{"formula": "As4P3Br3", "sg": "Cm", "case": "freestanding sheet, 2 layers", "xc": "PBE+D3(BJ)", "remark": "doubtful", "electron affinity [eV]": 4.6}
{"formula": "Nb", "sg": "Im-3m", "case": "neutral H_i, 32-atom cell", "xc": "GGA-PBE", "remark": "doubtful", "N(E) within ~0.4 eV of EF [states/eV per atom]": 1.318}
{"formula": "Mg2CdZn2O5", "sg": "Cm", "case": "neutral Zn vacancy (site 1 of 2), 30-atom cell", "xc": "GGA-PBEsol", "total spin magnetic moment of the cell [μB]": 2, "largest local magnetic moment (spin contribution) [μB]": 0.279}
{"formula": "TiSiC2", "sg": "P3m1", "case": "neutral V_Ti (site 1 of 3), 36-atom cell, from the pure elements", "xc": "r2SCAN meta-GGA", "energy of formation [eV]": 8.4}
{"formula": "zinc-blende CdS", "sg": "F-43m", "observed": "band gap = 2.4 eV (zincblende, 300 K, direct)", "xc": "PW91", "calculated energy gap [eV]": 1.1}
{"formula": "FeAl2O4", "sg": "I41/amd", "case": "Au_Fe, 1 in 4", "xc": "GGA-PBEsol", "lattice parameter along the a axis [Å]": 5.785, "cell parameter along the c axis [Å]": 8.246, "average nearest-neighbor distance at the 4-coordinate dopant site [Å]": 2.146, "change in average atomic volume [%]": 2.796}
{"formula": "GaAlNAs", "sg": "P3m1", "case": "(11-20) slab, 5.4 Å film", "xc": "r2SCAN meta-GGA", "remark": "doubtful: it includes the strain energy of another functional's geometry", "E_surf [J/m2]": 0.5}
{"formula": "Fe4NiPd3B8", "sg": "Cm", "xc": "r2SCAN meta-GGA", "remark": "doubtful", "N(E) within ~0.4 eV of EF [states/eV per atom]": 0.286}
{"formula": "MgPbS2", "sg": "Pmmn", "case": "(010) slab, 8.5 Å film", "xc": "GGA-PBE", "electron affinity [eV]": 3.2}
{"formula": "Zr3TaSe8", "sg": "P2/m", "case": "sheet, 2 layers", "xc": "PBE+D3(BJ)", "average distance from each atom to its closest neighbor [Å]": 2.642, "height difference Δz between the highest and lowest atoms [Å]": 9.368, "average spacing between adjacent layers [Å]": 6.069}
{"formula": "famatinite Cu3SbS4", "case": "Si_Sb, 1 in 4", "xc": "BLYP", "N(E) within ~0.4 eV of EF [states/eV per atom]": 0.276}
{"formula": "ZrSiO4", "sg": "I41/amd", "case": "(110) surface, 7.0 Å film", "xc": "MACE-MPA-0+D3(BJ) (machine-learned potential)", "E_surf [J/m2]": 1.5}